DFT results

| formula | symmetry | theory | remark | result |
|---|---|---|---|---|
| La2H2ClI3 | #156 | r²SCAN+D3(BJ) | - | m_h* (harmonic average over directions) 1.850 m0 |
| ZrPbPtS6 | #156 | LDA | doubtful: the gap is so narrow that the bands may be inverted | m_h* (harmonic average over directions) 1.899 m0 |
| CaCdZn2Te4 | #160 | LDA | - | m_h* (harmonic average over directions) 0.361 m0 |
| Tl2SnCd2Te4 | #12 | optB88-vdW | - | m_h* (harmonic average over directions) 0.314 m0 |
| Cu3VSSe3 | #160 | MN12-L | - | m_h* (harmonic average over directions) 0.616 m0 |
| Mg2SnGeP4 | I-4 | optB88-vdW | - | m_h* (harmonic average over directions) 0.300 m0 |
| InGaS2 | #160 | r²SCAN+D3(BJ) | - | m_h* (harmonic average over directions) 0.400 m0 |
| Zn3PI3 | Pm | LDA | - | m_h* (harmonic average over directions) 0.692 m0 |
| Rb2Ag2ThO4 | C2/m | PBEsol | - | m_h* (harmonic average over directions) 1.694 m0; polycrystalline shear modulus in the Voigt-Reuss-Hill approximation 19.11 GPa; E_Hill 51.24 GPa; Γ-point frequency of the computational cell's topmost phonon branch 619.8 cm-1; Poisson's ratio (Voigt–Reuss–Hill average) 0.341; speed of sound (longitudinal, polycrystalline) 3.464 km s⁻¹ |
| BeZn2CdTe4 | #111 | LDA (VWN) | - | m_h* (harmonic average over directions) 0.203 m0 |
| Cd4HgZnS6 | #156 | LDA | - | m_h* (harmonic average over directions) 0.315 m0 |
| Na6OSe2 | #164 | r²SCAN+D4 | - | m_h* (harmonic average over directions) 0.774 m0 |